Simulation summary

formula & system & theory & remark & quadrupole coupling C_Q of ¹⁷O [MHz] \\
\hline
a-In-Ga-O (cation ratio In:Ga = 1:2) & O atom (bonded to 1 In and 2 Ga at 1.86 to 2.09 Å) (the higher in coupling of 2 such), quenched sample no. 8, free of defects & HSE06 on r2SCAN geometries & such values missed their lab check; a learned potential made the glass & 5.08 \\
a-In-Zn-O (cation ratio In:Zn = 2:1) & O atom (bonded to 2 In and 2 Zn; to 1 In and 2 Zn without the defect; 3.51 Å from the defect) at interstitial H (charge -1; as a hydroxyl; nearest metals Zn at 2.5 Å, Zn at 2.7 Å, In at 2.7 Å, In at 3.0 Å and In at 3.0 Å) & LAK on r2SCAN geometries & such values missed their lab check; a learned potential made the glass; the structure isn't a minimum in HSE06; it may ionize in a larger cell; metals trap two of the electrons, and in HSE06 such forms are almost never as stable as charge +1; includes a lasting rearrangement of the glass & 3.84 \\